First-principles data

* Au₂Cs₃H₆Rb (P3̄m1): HSE06 computed band gap 2.82 eV